Calculated properties

Ti3TaAl4 (C2/m), Ga substituting for Al (site 1 of 2), 1 in 16 / optB88-vdW (remark: doubtful: it includes the strain energy of another functional's geometry) / substitution energy 0.03 eV
laitakarite (Bi$_{4}$Se$_{3}$), C$_\text{Se}$ defect (3-fold site), site fraction 1/12 / MACE-MPA-0 (machine-learned potential) (remark: doubtful: it includes the strain energy of another functional's geometry) / substitution energy 4.07 eV
Y-Pt-Cu-Ga compound Y$_{2}$Pt$_{3}$CuGa$_{4}$ (C222), Sc$_\text{Y}$ defect, site fraction 1/6 / PET-OMAD-S (machine-learned potential) / substitution energy 0.60 eV
LaPd2GeSb (Cmme), Sn substituting for Ge, 1 in 6 / PET-MAD-S 1.6 (machine-learned potential) / substitution energy 0.19 eV
magnesium scandium chromium sulfide (MgScCrS$_{4}$) (Imma), Ti$_\text{Sc}$ defect, site fraction 1/4 / PBEsol / substitution energy 1.56 eV
MgLa$_{3}$Pt$_{2}$AuIn$_{2}$ (Amm2), Hg$_\text{In}$ defect, site fraction 1/8 / HSE06 / substitution energy 0.22 eV
CsCuS (Cmcm), Cl substituting for S, 1 in 12 / HSE06 / substitution energy 1.25 eV
zirconium zinc nitride (Zr$_{3}$Zn$_{3}$N) (Fd$\bar{3}$m), Ti$_\text{Zr}$ defect, site fraction 1/12 / WC (remark: doubtful: it includes the strain energy of another functional's geometry) / substitution energy 0.20 eV
platinum germanide (Pt$_{2}$Ge) (I4/mmm), Al$_\text{Ge}$ defect, site fraction 1/8 / PBEsol / substitution energy -1.10 eV
magnesium vanadium rhodium boride (Mg$_{2}$VRh$_{5}$B$_{2}$) (P4/mbm), Ta$_\text{V}$ defect, site fraction 1/4 / PBEsol / substitution energy -0.23 eV
2H-SiC (P63mc), Se substituting for C, 1 in 36 / r2SCAN+D3(BJ)-ATM / substitution energy 6.26 eV
Ti-Fe-In compound Ti$_{6}$FeIn$_{2}$ (P$\bar{6}$2m), Hf$_\text{Ti}$ defect (13-fold site), site fraction 1/18 / r2SCAN / substitution energy 0.05 eV
La$_{6}$In$_{2}$CO (Fm$\bar{3}$m), Cl$_\text{C}$ defect, site fraction 1/4 / r2SCAN+SOC (remark: doubtful) / substitution energy -1.94 eV
NbMo$_{2}$Se$_{4}$Te$_{2}$, W$_\text{Mo}$ defect (next to 6 Se) in a sheet, site fraction 1/6 / HSE06 (remark: doubtful: it includes the strain energy of another functional's geometry) / substitution energy 0.29 eV
ordered In$_{0.75}$Ga$_{0.25}$S (Pm), Te$_\text{S}$ defect (site 4 of 4), site fraction 1/16 / PBEsol (remark: doubtful: it relaxed to a cell whose proportions differ from the given one's by over 8%) / substitution energy 0.98 eV
gamma2-Mn$_{5}$Al$_{8}$ (R3m), Hg$_\text{Al}$ defect (next to 8 Al and 3 Mn), site fraction 1/16 / PBEsol (remark: doubtful) / substitution energy 1.04 eV